First-principles data

With transition-state theory on HSE06-D3(BJ)//r2SCAN+rVV10, we obtain for (dimethylamino)dimethyl(octyl)silane adsorbed on amorphous HfO2 with 6.7 OH/nm² (supercell area of 2.39 nm²) (remark: not checked against measurements; includes a rearrangement of the surface; one patch of a glass that a learned potential made) an activation energy of non-dissociative desorption at 250 °C (Arrhenius) of 2.07 eV, a log10(k_des/s⁻¹) for molecular desorption at 150 °C of -4.4, a log10(k_des/s⁻¹) for molecular desorption at 250 °C of 0.3, a log10(k_des/s⁻¹) for molecular desorption at 350 °C of 3.5 and a log10(k_des/s⁻¹) for molecular desorption at 450 °C of 5.8.